Computed values

Compound	Space group	Method	Result
orthorhombic Co<sub>2</sub>O<sub>3</sub>F	Cmcm	r2SCAN+U	heat of formation -1.17 eV/atom
monoclinic InZn<sub>3</sub>Sr<sub>2</sub>	Cm	r2SCAN meta-GGA	imaginary part of the dielectric constant due to interband transitions at 0.5 eV 67; imaginary part of the dielectric constant due to interband transitions at 0.75 eV 48; imaginary part of the dielectric constant due to interband transitions at 1 eV 38; imaginary part of the dielectric constant due to interband transitions at 1.25 eV 24; imaginary part of the dielectric constant due to interband transitions at 1.5 eV 24; imaginary part of the dielectric constant due to interband transitions at 2 eV 19
La2Pd4AuP3	P-4m2	r2SCAN meta-GGA	unscreened plasma frequency 3.57 eV; RMS Fermi velocity 4.28 ×10⁵ m/s; ρ<sub>0</sub> × λ 18.3 ×10⁻¹⁶ Ω m²; ω<sub>p</sub>,min 2.37 eV; maximum plasma energy ħω_p 4.04 eV; best-axis ρλ 15.1 ×10⁻¹⁶ Ω m²
Na2Fe(AsO4)(CO3)	P21/m	r2SCAN+U	effective electron mass in the a direction 5.9 m_0